α-gallium oxide, Cl replacing O, charge +1 by DFT (r2SCAN) => Cl-Ga bond length (2 nearest Ga atoms) 2.21 Å, Cl–Ga stretching force constant for the 2 nearest Ga neighbors 8.1 eV/Å², d(Cl–Ga) for the 3rd–4th nearest Ga atoms 2.37 Å, spring constant for stretching between chlorine and the 3rd to 4th closest gallium atoms 3.8 eV/Å²
H-terminated Si₀.₅Ge₀.₅(100)-(2×1) (one H per dimer atom) after addition of 2.4 HF per nm², recoil ejection of H from the surface, kick along the outward normal to the H atom, which has 1 H-Ge bond to the surface and lies 1.66 Å below the highest atom, 1.22 nm² cell at 0 K by PBEsol on r²SCAN geometries (remark: not checked against measurements) => unrelaxed binding energy of H (cost of removal as a neutral atom, all atoms fixed) 3.19 eV
RhH(CO)₄ adsorbed on the Rh(111) surface precovered with 9.9 × 10^14 H atoms/cm², 1.01 nm² cell by RPBE//rev-vdW-DF2 (remark: the same calculation in rev-vdW-DF2 missed its lab check on clean surfaces; an adsorbed state may be short-lived; it may split as it lands) => E_ad (negative = bound) -1.61 eV
amorphous InGaZnO4 with 6.9 OH per nm², reaction O-MoF5* + H2O → O-MoF4(OH)* + HF (co-reactant's ligand exchange; following O-H* + MoF6 → O-MoF5* + HF; the grafted Mo is bonded to one O and one OH of the surface), 1.16 nm² cell by r²SCAN+rVV10 (remark: not checked against measurements; one patch of a glass that a learned potential made) => E_ads before reaction (negative = bound) -1.03 eV, net reaction energy including product desorption, from separated reactants to separated products 0.21 eV, reaction energy from separated reactants to separated products, best site found -0.02 eV, energy of reaction from isolated reactants to adsorbed products, before any product desorbs -0.64 eV, energy of desorption of the gaseous product 0.85 eV
Si(OH)₃-F + H₃O⁺(aq) (acid hydrolysis, Si–F cleavage), 4 further explicit waters, etchant at 1 mol/L, an alternative to the lowest path found, associative path by LC-ωPBE-D3(BJ)/SMD//B3LYP-D4 (remark: this method missed its lab check; probably too high, as the hydronium must stay beside the bond) => largest free energy barrier at 25 °C measured from the reactants or any preceding minimum 91.0 kJ mol⁻¹
the reaction CH2C(CH)CH* → CH2CCH* + CH* on Al/Ru-terminated RuAl(110) by harmonic transition-state theory on r²SCAN+rVV10//rev-vdW-DF2 (remark: the same calculation in rev-vdW-DF2 missed its lab check on barriers; the slab's lower magnetic state isn't used) => decadic logarithm of the forward rate coefficient in s⁻¹ at 200 °C 10.8, decadic logarithm of the forward rate coefficient in s⁻¹ at 300 °C 11.2, decadic logarithm of the forward rate coefficient in s⁻¹ at 400 °C 11.5, log10 k_b (s⁻¹ per site, unit coverages) at 300 °C 3.2
clean p(2×2)-reconstructed Si(100) surface with asymmetric dimers, band of the bend of CH bonded to two C and Hf (mixed with the C-C stretch of CH bonded to two C and Hf; antisymmetric deformation of CH3 bonded to N; the highest in wavenumber of 6 such; 2 modes per cell) at the reacting site after the step HfCp(NMe2)3 → Hf(C5H5)(NMe2)2* + NMe2*, 1.2 nm² cell by rev-vdW-DF2 (remark: the product may have lower forms) => mean harmonic wavenumber weighted by IR intensity 1429 cm-1
vacuum-separated Hf₀.₅Zr₀.₅O₂ (100) slab containing 6 cation planes and constructed from the antipolar orthorhombic structure (space group Pbca), indexed on a 10.0 × 5.2 × 5.1 Å cell, Hf and Zr in alternate planes, with 1 HCl taken up on each face per 27 Å² cell by r²SCAN+rVV10 (remark: not checked against measurements) => cation interlayer relaxation Δd_1,2 vs. bulk (counted from the surface inward, top and bottom averaged) 0.4 %, cation interlayer relaxation Δd_2,3 vs. bulk (counted from the surface inward, top and bottom averaged) 0.1 %, cation interlayer relaxation Δd_3,4 vs. bulk (counted from the surface inward, top and bottom averaged) 0.0 %